fcc Au(111)/hexagonal PbI2(0001) junction by r2SCAN+rVV10 (remark: this method failed a lab check: work of separation) → work of interfacial separation 0.426 J m⁻²
P63mc GaN(10-10) on P42/mnm MgSb2O6(001) by r2SCAN+rVV10 → work of interfacial separation 2.15 J m⁻², closest atomic contact across the interface 1.83 angstrom, interface dipole -0.787 eV
Pca21 PtGeSe(010) on Pm-3m SrTiO3(100) by r2SCAN+rVV10 → work of interfacial separation 0.514 J m⁻², closest atomic contact across the interface 2.73 angstrom, interface dipole -0.0621 eV
rock-salt LiF(100)/cubic BaS(100) junction by r2SCAN+rVV10 → work of interfacial separation 0.354 J m⁻², closest atomic contact across the interface 2.54 angstrom, interface dipole -0.225 eV
orthorhombic YF3(010)/orthorhombic Zn2SnO4(100) [spinel (110)] junction by r2SCAN+rVV10 → work of interfacial separation 0.833 J m⁻², closest atomic contact across the interface 1.97 angstrom, interface dipole 0.284 eV
scheelite CaWO4(001)/columbite CaNb2O6(010) junction by r2SCAN+rVV10 → work of interfacial separation 1.55 J m⁻², closest atomic contact across the interface 2.09 angstrom, interface dipole -0.000330 eV
trigonal Ge2Sb2Te5(0001)/trigonal BaMg2Sb2(0001) junction by r2SCAN+rVV10 → work of interfacial separation 0.417 J m⁻², closest atomic contact across the interface 3.04 angstrom, interface dipole 6.36e-05 eV
Fm-3m CdF2(110) on R-3 Y6WO12(01-12) by r2SCAN+rVV10 → work of interfacial separation 1.89 J m⁻², closest atomic contact across the interface 2.18 angstrom, interface dipole -0.0125 eV
fcc Al(111)/orthorhombic Bi2TeO6(111) junction by r2SCAN+rVV10 (remark: this method failed a lab check: work of separation) → work of interfacial separation 3.45 J m⁻²
P4/nmm ZrS(001) on Pnma GeSe(100) by r2SCAN+rVV10 (remark: this method failed a lab check: work of separation) → work of interfacial separation 0.441 J m⁻²
cubic CaS(100)/orthorhombic PbZrO3(001) junction by r2SCAN+rVV10 → work of interfacial separation 1.65 J m⁻², closest atomic contact across the interface 2.46 angstrom, interface dipole 0.310 eV
Fm-3m KBr(100) on Pmc21 AlInN2(010) [wurtzite (10-10)] by r2SCAN+rVV10 → work of interfacial separation 0.458 J m⁻², closest atomic contact across the interface 2.93 angstrom, interface dipole -1.13 eV
cubic NaF(100)/cubic Tl2PtCl6(100) junction by r2SCAN+rVV10 → work of interfacial separation 0.157 J m⁻², closest atomic contact across the interface 2.95 angstrom, interface dipole -0.0511 eV
bcc Cs(110)/hexagonal GaN(11-20) junction by r2SCAN+rVV10 (remark: this method failed a lab check: work of separation) → work of interfacial separation 0.571 J m⁻²
hexagonal Ti(0001)/rock-salt KI(100) junction by r2SCAN+rVV10 (remark: this method failed a lab check: work of separation) → work of interfacial separation 0.596 J m⁻²
α-Ti3AlC2(0001)/cubic GaAs(111)A junction, lattice match 2 by r2SCAN+rVV10 (remark: this method failed a lab check: work of separation) → work of interfacial separation 2.94 J m⁻²